DFT results

According to r2SCAN+rVV10, polar orthorhombic (Pca21) HfO2 with Y on 6.25% of the cation sites and F on 3.12% of the anion sites (zero stress, single Hf30Y2O62F2 SQS, single domain, axis 1 ∥ long axis, axis 3 ∥ P (fluorite reference)) (remark: not checked against measurements) has a piezoelectric charge coefficient (d33) of -2.1 pm/V, a piezoelectric charge coefficient (d31) of -2.5 pm/V, a piezoelectric charge coefficient (d32) of -1.9 pm/V, a piezoelectric charge coefficient (d15) of -2.5 pm/V, a piezoelectric charge coefficient (d24) of 6.5 pm/V and an effective piezoelectric coefficient d33,f of a clamped film along c of -3.48 pm/V. According to r2SCAN+rVV10, polar orthorhombic (Pca21) ZrO2 with Sm on 18.8% of the cation sites and compensating vacancies on 4.69% of the O sites (stress-free, one quasi-random Zr26Sm6O61 cell, single domain, axis 1 the long one and 3 along the polarization as counted from fluorite) (remark: not checked against measurements; the polar phase is strongly distorted) has a piezoelectric charge coefficient (d33) of 0.7 pm/V, a piezoelectric charge coefficient (d31) of 1.6 pm/V, a piezoelectric charge coefficient (d32) of -2.3 pm/V, a piezoelectric charge coefficient (d15) of 4.0 pm/V, a piezoelectric charge coefficient (d24) of 10.1 pm/V and an effective piezoelectric coefficient d33,f of a clamped film along c of 0.18 pm/V. At the r2SCAN+rVV10 level, wurtzite AlN with 16.7% Ga and 16.7% Gd on the cation sublattice (zero pressure, one Al32Ga8Gd8N48 SQS, single-domain state) (remark: this method missed its lab check) shows a piezoelectric charge coefficient (d33) of 7.3 pm/V, a piezoelectric charge coefficient (d31) of -3.3 pm/V, a piezoelectric charge coefficient (d15) of -4.6 pm/V and an effective piezoelectric coefficient d33,f of a clamped film along c of 4.92 pm/V. At the HSE06 level, wurtzite GaN with Zn on 4.17% of the cation sites and O on 4.17% of the anion sites (stress-free, one quasi-random Ga46Zn2N46O2 cell, single domain) (remark: the same calculation in r2SCAN+rVV10 missed its lab check) shows a piezoelectric charge coefficient (d33) of 2.7 pm/V, a piezoelectric charge coefficient (d31) of -1.4 pm/V, a piezoelectric charge coefficient (d15) of -3.0 pm/V and an effective piezoelectric coefficient d33,f of a clamped film along c of 2.02 pm/V. According to HSE06, wurtzite Al0.75Sc0.25N with Mg on 4.17% of the cation sites and O on 4.17% of the anion sites (stress-free, one quasi-random Al34Sc12Mg2N46O2 cell, single domain) (remark: the same calculation in r2SCAN+rVV10 missed its lab check) has a piezoelectric charge coefficient (d33) of 17.0 pm/V, a piezoelectric charge coefficient (d31) of -6.3 pm/V, a piezoelectric charge coefficient (d15) of -2.7 pm/V and an effective piezoelectric coefficient d33,f of a clamped film along c of 10.07 pm/V. At the LDA level, hexagonal wurtzite GaN with 2.08% anion-site As doping (no external stress, supercell composition Ga48N47As, one polar domain) (remark: the same calculation in r2SCAN+rVV10 missed its lab check) shows a piezoelectric charge coefficient (d33) of 2.6 pm/V, a piezoelectric charge coefficient (d31) of -1.4 pm/V, a piezoelectric charge coefficient (d15) of -3.2 pm/V and an effective piezoelectric coefficient d33,f of a clamped film along c of 1.94 pm/V. According to r2SCAN+rVV10, Nd-doped wurtzite GaN with Nd on 4.17% of cation sites (zero pressure, one Ga46Nd2N48 SQS, single-domain state) (remark: this method missed its lab check) has a piezoelectric charge coefficient (d33) of 3.2 pm/V, a piezoelectric charge coefficient (d31) of -1.7 pm/V, a piezoelectric charge coefficient (d15) of -3.9 pm/V and an effective piezoelectric coefficient d33,f of a clamped film along c of 2.30 pm/V. According to r2SCAN+rVV10, wurtzite GaN with 12.5% Be and 12.5% Sn on the cation sublattice (zero pressure, one Ga36Be6Sn6N48 SQS, single-domain state) (remark: this method missed its lab check) has a piezoelectric charge coefficient (d33) of 3.3 pm/V, a piezoelectric charge coefficient (d31) of -1.6 pm/V, a piezoelectric charge coefficient (d15) of -3.2 pm/V and an effective piezoelectric coefficient d33,f of a clamped film along c of 2.45 pm/V. According to PBEsol, La-doped wurtzite AlN with La on 8.33% of cation sites (zero pressure, one Al44La4N48 SQS, single-domain state) (remark: the same calculation in r2SCAN+rVV10 missed its lab check) has a piezoelectric charge coefficient (d33) of 7.4 pm/V, a piezoelectric charge coefficient (d31) of -3.2 pm/V, a piezoelectric charge coefficient (d15) of -5.3 pm/V and an effective piezoelectric coefficient d33,f of a clamped film along c of 5.19 pm/V. At the HSE06 level, wurtzite GaN with 16.7% Ca and 16.7% Zr on the cation sublattice (zero pressure, one Ga32Ca8Zr8N48 SQS, single-domain state) (remark: the same calculation in r2SCAN+rVV10 missed its lab check) shows a piezoelectric charge coefficient (d33) of 11.0 pm/V, a piezoelectric charge coefficient (d31) of -4.9 pm/V, a piezoelectric charge coefficient (d15) of -4.0 pm/V and an effective piezoelectric coefficient d33,f of a clamped film along c of 6.15 pm/V. At the r²SCAN level, polar orthorhombic (Pca21) ZrO2 with Y on 12.5% of the cation sites and compensating vacancies on 3.12% of the O sites, with the dopants filling adjacent cation planes in turn, normal to the polar phase's a axis (stress-free, Zr28Y4O62 cell, single domain, axis 1 the long one and 3 along the polarization as counted from fluorite) (remark: not checked against measurements; the polar phase is strongly distorted) shows a piezoelectric charge coefficient (d33) of -1.3 pm/V, a piezoelectric charge coefficient (d31) of 1.3 pm/V, a piezoelectric charge coefficient (d32) of -2.4 pm/V, a piezoelectric charge coefficient (d15) of 3.5 pm/V, a piezoelectric charge coefficient (d24) of 23.8 pm/V and an effective piezoelectric coefficient d33,f of a clamped film along c of -1.81 pm/V. According to r2SCAN+rVV10, polar orthorhombic (Pca21) ZrO2 with Al on 3.12% of the cation sites, Sc on 3.12% of the cation sites and compensating vacancies on 1.56% of the O sites (stress-free, one quasi-random Zr30AlScO63 cell, single domain, axis 1 the long one and 3 along the polarization as counted from fluorite) (remark: not checked against measurements) has a piezoelectric charge coefficient (d33) of -3.0 pm/V, a piezoelectric charge coefficient (d31) of -4.2 pm/V, a piezoelectric charge coefficient (d32) of -2.6 pm/V, a piezoelectric charge coefficient (d15) of -6.4 pm/V, a piezoelectric charge coefficient (d24) of 12.3 pm/V and an effective piezoelectric coefficient d33,f of a clamped film along c of -4.90 pm/V.